Computed values

wurtzite zinc(II) sulfide (#186), (10-10) surface, slab thickness = 9.7 Å / revPBE+D3 / surface energy σ: 0.76 J m⁻²
Ta<sub>2</sub>WMoSi<sub>8</sub> (#35), (010) surface, slab thickness = 12.0 Å / PET-OMat-S (machine-learned potential) / surface energy σ: 2.04 J m⁻²
ZrMoN<sub>2</sub> (#187), neutral V<sub>N</sub>, 36 atoms per supercell / GGA-PBEsol / avg. 1NN radial relaxation around the defect (+ outward, − inward): 0.007 Å / maximum host-atom displacement: 0.071 Å
HfSSe (#164), neutral V<sub>Se</sub>, 24 atoms per supercell / r²SCAN+D3(BJ) (remark: doubtful: the moment doesn't fit the electron count, so bands are partly filled on this k-mesh) / total magnetization of the cell: 1.611 μB / maximum site-projected spin moment: 0.243 μB
Fe<sub>3</sub>Ni<sub>2</sub> (#12), (110) surface, slab thickness = 3.8 Å / GGA-PBEsol / surface energy σ: 2.75 J m⁻²
nickel disilicide (NiSi<sub>2</sub>), film, in (111) orientation,, roughly 12 Å in thickness, outermost Si sites occupied by Cu / GGA-PBEsol / E<sub>vac</sub> − E<sub>F</sub>: 4.27 eV
silver perrhenate (AgReO<sub>4</sub>) (#88), neutral V<sub>Ag</sub>, 48 atoms per supercell / GGA-PBE / calculated largest E<sub>g</sub> near the Fermi energy: 2.518 eV / calculated gap between the highest occupied and lowest unoccupied levels: 0.000 eV
MgZnO2 (C2/m), (010) surface, 7.5 Å film / HSE06 / ionization energy: 5.57 eV
Nb<sub>2</sub>HfO<sub>6</sub> (#136), neutral V<sub>Hf</sub>, 36 atoms per supercell / r²SCAN (remark: doubtful) / total magnetization of the cell: 0.144 μB / maximum site-projected spin moment: 0.035 μB
zirconium oxide (ZrO<sub>2</sub>) (#137), (100) surface, slab thickness = 5.4 Å / PBE0@PBE / calculated VBM–CBM gap: 5.15 eV [experimental value: bulk ZrO2 (tetragonal, P42/nmc): band gap 5.8 eV]
Ge<sub>3</sub>C (#156), (11-20) surface, slab thickness = 5.4 Å / GGA-PBEsol / avg. NN distance r<sub>NN</sub>: 2.113 Å / distance between the top and bottom atomic planes of the slab: 4.883 Å / shortest interatomic distance: 1.529 Å
orthorhombic ZnGeN2 (Pna21), (010) surface, 9.6 Å film / GGA-PBE (remark: doubtful: it includes the strain energy of another functional's geometry) / surface energy σ: 1.64 J m⁻²
TiMnO3 (R3c), neutral Ti vacancy, 40-atom cell / GGA-PBEsol / avg. 1NN radial relaxation around the defect (+ outward, − inward): 0.222 Å / maximum host-atom displacement: 0.366 Å
Ga<sub>2</sub>NP (#160), (11-20) surface, slab thickness = 3.6 Å / optB88-vdW (remark: doubtful: it includes the strain energy of another functional's geometry) / surface energy σ: 0.56 J m⁻²
Re<sub>2</sub>SiGe (#4), (100) surface, slab thickness = 14.6 Å / GGA-PBE / E<sub>vac</sub> − E<sub>F</sub>: 4.50 eV
Hf<sub>2</sub>Zr<sub>3</sub>N<sub>5</sub> (#71) / GGA-PBEsol / lattice constant a: 3.200 Å / b-axis lattice constant: 4.529 Å / unit-cell parameter c: 16.03 Å / crystal density: 10.02 g cm⁻³ / avg. NN distance r<sub>NN</sub>: 2.243 Å / shortest interatomic distance: 2.229 Å
cubic strontium titanium oxide (#221), Pb<sub>Sr</sub>, 1-in-7 replacement / WC (remark: doubtful: it includes the strain energy of another functional's geometry) / substitutional energy: 4.67 eV
GeSi<sub>3</sub>C<sub>3</sub>Sn (#156), neutral Si<sub>Sn</sub>, 32 atoms per supercell / r²SCAN / DOS near E<sub>F</sub> (about ±0.4 eV): 0.122 states/eV per atom
W<sub>4</sub>Se<sub>5</sub>Te<sub>3</sub> (#6) / rev-vdW-DF2 / lattice constant a: 5.859 Å / b-axis lattice constant: 3.390 Å / unit-cell parameter c: 13.63 Å
V<sub>2</sub>SeTe<sub>3</sub> (#156) / PBE+D3(BJ) / DOS near E<sub>F</sub> (about ±0.4 eV): 0.582 states/eV per atom / spin polarization ratio near the Fermi energy: -20.48 % / maximum site-projected spin moment: 0.835 μB
zinc silicon nitride (ZnSiN<sub>2</sub>) (#156) / GGA-PBEsol / lattice constant a: 3.047 Å / unit-cell parameter c: 5.205 Å
TiGeSi<sub>2</sub>O<sub>8</sub> (#71), neutral V<sub>Si</sub>, 36 atoms per supercell / GGA-PBEsol (remark: doubtful: the moment doesn't fit the electron count, so bands are partly filled on this k-mesh) / total magnetization of the cell: 3.763 μB / maximum site-projected spin moment: 0.532 μB
Bi<sub>3</sub>SbSe<sub>2</sub>Te<sub>4</sub> (#8), (010) surface, slab thickness = 8.6 Å / GGA-PBEsol / surface energy σ: 0.45 J m⁻²
AlCl3 (C2/m, #12), 2D form, thickness 1 layer / PBE+D3(BJ) / avg. NN distance r<sub>NN</sub>: 2.332 Å / thickness d from the bottommost to the topmost atom: 2.671 Å / lattice constant a: 5.943 Å